Computed values

r2SCAN predicts that a Ga atom (bonded to 4 O; 2.36 Å from the defect) at an O vacancy (charge +2; the missing O was bonded to 1 In, 1 Ga and 1 Zn; nearest metals In at 2.1 Å, Zn at 2.2 Å, Ga at 2.4 Å, Zn at 2.9 Å and Zn at 3.0 Å) in amorphous InGaZnO4 (remark: such values missed their lab check; a learned potential made the glass) has a C_Q(⁷¹Ga) of 21.5 MHz and a quadrupolar asymmetry parameter η_Q of 0.49.